Calculated properties

Compound & Symmetry & Case & Functional & Density of states within about 0.2 eV of the Fermi energy [states/eV per atom] & Degree of spin polarisation around E$_{F}$ [%] & Highest spin magnetic moment among all atomic sites [Bohr magnetons] \\
\hline
tetragonal Zn$_{4}$Pt$_{5}$Fe & P4/mmm, #123 & (101) facet, thickness t = 11.1 Å & optB88-vdW & 0.437 & -29.89 & 3.088 \\